Simulation summary

Al2GaInO6 (R3, #146) (at 5 GPa) was studied in WC, where its harmonic mean of the directional hole effective masses equals 1.706 m₀.